Calculated properties

KY2CuBr8 (P-1) | r2SCAN+rVV10 | electron mass (along c) 0.50 m_e | electron mass (at 4° from a) 23 m_e